Calculated properties

crystal & case & method & remark & bulk-to-segregation-site energy difference for the solute, substitutional in bulk NiAl as reference (negative = exothermic segregation) [eV] \\
\hline
Zr-for-Ni substitution at the Σ5 (210)[001] symmetric tilt grain boundary in NiAl of CsCl type & one solute per 0.73 nm² of GB, occupying the most loosely packed Ni site & DFT-r2SCAN & not checked against measurements; a lower, rearranged form isn't counted & -0.94 \\